Computed values

Crystal; Case; Method; Remark; Result
clean InAs(110) slab; "etch step (*As)2(*AsCl)InCl → the surface without it + InCl(g) (InCl leaving; once the site has reacted with 1 Cl2), surface unit cell of 1.57 nm²"; rev-vdW-DF2//r²SCAN+rVV10; "not checked against measurements; other bonds change too"; "reaction energy to the separated products 1.78 eV; desorption energy of the volatile product 0.75 eV"
loss of one I atom from adsorbed CH₃CH₂I to the Mo(110) surface, leaving C₂H₅* and I*, at a C₆H₆ precoverage of 1.7 per nm²; 1.75 nm² surface supercell; r²SCAN+rVV10//rev-vdW-DF2; not checked against measurements; reaction energy at infinite separation of the adsorbed species -2.30 eV
LaF3(0001); ligand transfer F* + Ga(CH3)3 → CH3* + GaF(CH3)2, which hands CH3 to a top La atom (originally bonded to 9 F), 1.33 nm² cell; ωB97M-V//r²SCAN+rVV10; "not checked against measurements; the ligand ends on another atom"; "ΔE (separated reactants → separated products) 1.66 eV; desorption energy of the volatile product 1.01 eV"
clean InP(110) slab; "etch step (*P)2(*PH)InBr → the surface without it + InBr(g) (InBr leaving; once the site has reacted with 1 HBr), surface unit cell of 1.47 nm²"; r²SCAN+rVV10; not checked against measurements; reaction energy to the separated products 2.98 eV
Ge(110), with one H on each top Ge atom; etch step (*Ge)(*GeH)2Ge• + FNO(g) → (*Ge)(*GeH)2GeF + NO(g) (the dangling bond taking F from FNO), 1.36 nm² cell; RPBE//r²SCAN+rVV10; not checked against measurements; "ΔE_rxn with reactants and products at infinite separation -1.59 eV; reaction energy before product desorption (relative to isolated reactants) -1.59 eV; desorption energy E_des of the volatile product 0.00 eV"
the reaction CH3CHCH2* → CH2CHCH2* + H* on Si-terminated PtSi(011) (axes b < a < c) precovered with 15.8 Si per nm²; 1.58 nm² cell; optB88-vdW//rev-vdW-DF2; "not checked against measurements; the surface itself rearranges; the layer rearranges into a lower form than its reference; an adsorbed state may be short-lived; the search may have missed a lower arrangement of the layer"; reaction energy at infinite separation of the adsorbed species 0.08 eV
the reaction CuCl* + H* → Cu* + HCl* on Al/Cu-terminated η2-CuAl(001) (axes b < c < a); -; r²SCAN+rVV10//rev-vdW-DF2; this method puts whole depositions too far uphill; reaction energy at infinite separation of the adsorbed species 2.10 eV
splitting of an adsorbed N₂ molecule into 2 N adatoms on Rh(100); -; optB88-vdW//rev-vdW-DF2; not checked against measurements; reaction energy at infinite separation of the adsorbed species -0.36 eV